Calculated properties

| formula | space group | theory | result |
|---|---|---|---|
| TiNb₂Ge₆ | C222 | PET-OMat-S (machine-learned potential) | bulk modulus 131 GPa |
| Na₁₂P₄SbSe₁₅ | R3m | HSE | calculated widest gap near the Fermi level 0.978 eV; calculated gap between filled and empty levels 0.000 eV; largest spin moment on one atom 0.293 μB |